LAK on r2SCAN geometries predicts that an In atom (neighbours O at 2.08, 2.12, 2.15, 2.22 and 2.31 Å; H at 1.91 Å; nearest metal Zn at 3.12 Å; 1.91 Å from the defect) at an O vacancy holding two H (charge +2; as one H on metal and a hydroxyl; the missing O was bonded to 4 In; nearest metals In at 2.3 Å, In at 2.3 Å, In at 2.3 Å, In at 2.6 Å and Ga at 3.6 Å) in InGaZnO$_{4}$ (amorphous, low density, 5.53 g/cm³) (remark: such values missed their lab check, which had only other elements; a learned potential made the glass) has a ¹¹⁵In NMR quadrupolar coupling parameter C_Q of -178 MHz and a quadrupolar asymmetry of 0.53.